Computed values

[r2SCAN molecular dynamics] pristine copper (110) surface, recoil ejection of Cu from the surface, kick 50° from the outward normal at a random open azimuth to the Cu atom, which has 7 Cu-Cu bonds to the surface and is outermost, 0.72 nm² cell at 0 K, one trajectory after a recoil of 10.89 eV (remark: may be off, as the trajectory didn't conserve energy well): local magnetic moment in the atomic spheres of the Cu at 13.96 fs = 0.00 Bohr magnetons, local magnetic moment in the atomic spheres of the Cu at 28.53 fs = 0.00 Bohr magnetons, local magnetic moment in the atomic spheres of the Cu at 43.4 fs = 0.00 Bohr magnetons, local magnetic moment in the atomic spheres of the Cu at 60.38 fs = 0.00 Bohr magnetons, local magnetic moment in the atomic spheres of the Cu at 79.55 fs = 0.00 Bohr magnetons, local magnetic moment in the atomic spheres of the Cu at 103.18 fs = 0.00 Bohr magnetons